Computed values

r2SCAN-L run on Mo4GaGeC2 (space group P-6m2) finished: theoretical band gap = 0.00 eV
HSEsol run on HfTiGe (space group P4/nmm) finished: theoretical band gap = 0.00 eV
DFT-HSE06 run on As1 Se4 Tl3 Zn1 (space group P1), biaxially strained by +1% in the (001) plane, cell otherwise fixed finished: theoretical band gap = 0.77 eV
r2SCAN-L run on Cu6 Sn1 (space group R-3m) finished: theoretical band gap = 0.00 eV
WC run on MnGaSn (space group I4/mmm), no spin finished: theoretical band gap = 0.00 eV
GAM run on ordered In0.5Ga0.5Sb (space group R3m) finished: theoretical band gap = 0.00 eV [expt.: In0.5Ga0.5Sb (alloy, F-43m): band gap = 0.43 eV]
LC-ωPBE run on As8 Ge1 Mg4 Sn3 (space group P1), under uniaxial strain of +2% in the [001] direction, other dimensions fixed finished: theoretical band gap = 5.70 eV
r2SCAN+D3(BJ) run on C6H4FNO (space group P21) finished: theoretical band gap = 0.68 eV